{"compound": "tetragonal Be1 Cu2 Ge1 Te4", "space_group": "I-4, #82", "method": "DFT-HSE06", "ΔE_f [eV/atom]": -0.28}
{"compound": "hexagonal In2 Pd1 Pt1 Ti2", "space_group": "P-6m2, #187", "method": "rSCAN", "ΔE_f [eV/atom]": -0.57}